Calculated properties

| crystal | case | method | hole eff. mass (directional harmonic avg.) [m₀] | E_strain [meV per atom] | uniaxial stress (tension positive) [GPa] |
|---|---|---|---|---|---|
| thortveitite-type zinc pyrovanadate | -3.6% uniaxial strain along [100], other dimensions held | DFT-r2SCAN | 2.558 | 8.153 | -6.333 |